Simulation summary

compound & space group & system & theory & remark & ionization potential [eV] \\
\hline
SiBiTe3 & P-31m & sheet, 1 layer & HSE06+D3 & - & 5.71 \\
trigonal Cd₅ZnS₂Se₄ & P31m & (10-10) slab, 6.3 Å thick & PBEsol & - & 5.82 \\
monoclinic Cs₂Al₂P₂S & C2/m & (010) slab, 9.9 Å thick & HSE06 & - & 4.05 \\
hexagonal CsCoF₃ & P6₃/mmc & (11-20) slab, 12.5 Å thick & r²SCAN & doubtful: the cell isn't fully relaxed & 4.31 \\
CaAg2S2 & P-3m1 & (11-20) surface, 10.3 Å film & LDA+SOC & - & 4.91 \\
monoclinic PtSSe & Pm & two-dimensional crystal, 1-layer-thick film & rVV10 & - & 5.99 \\
trigonal Ra₂SrPo₃ & P-3m1 & (10-10) slab, 17.4 Å thick & r²SCAN & - & 4.32 \\
monoclinic Ni₂Ge₃O₈ & C2/m & (110) slab, 4.9 Å thick & HSE03 & - & 7.48 \\
CaGaI3 & C2/m & (110) surface, 6.5 Å film & HSE06 & - & 6.48 \\
orthorhombic Ba₃GeO & Pnma & (001) slab, 3.7 Å thick & r²SCAN & - & 2.12 \\
monoclinic WMoS₂Te₂ & P2/m & two-dimensional crystal, number of layers: 3 & LDA & doubtful & 4.02 \\
orthorhombic BiVO₄ (bismuth vanadate) & Pbcn & (010) slab, 5.9 Å thick & r2SCAN+rVV10 & - & 7.70 \\